When the reaction GeH2* → GeH* + H* (decomposition of an adsorbed fragment; the group's H moves to a surface Si atom that is two bonds from its site) bridging the two atoms of one dimer (Si and Si) on otherwise clean Si0.5Ge0.5(001)-(2×1) strained to the Si lattice constant (−2.0%) (in-plane supercell area 2.36 nm²) is calculated with transition-state theory on RPBE//r2SCAN+rVV10 (remark: r2SCAN+rVV10 missed its lab check on barriers; one random arrangement of the alloy), the decadic logarithm of the kinetic constant for passing over the barrier, k in s⁻¹, at 400 °C is 8.0, the decadic logarithm of the kinetic constant for passing over the barrier, k in s⁻¹, at 600 °C is 9.2, the decadic logarithm of the kinetic constant for passing over the barrier, k in s⁻¹, at 800 °C is 10.0 and the decadic logarithm of the kinetic constant for passing over the barrier, k in s⁻¹, at 1000 °C is 10.5.

When the reaction MoHCp(CO)3(g) + 3/4 chd(g) → Mo(s) + 3/4 C6H6(g) + CpH(g) + 3/8 CH2CHCCH(g) + 3/2 CO2(g) (chd: 1,3-cyclohexadiene) is calculated with CCSD(T) with measured sublimation enthalpies, the heat of reaction at 298 K (ΔH) is -0.26 eV.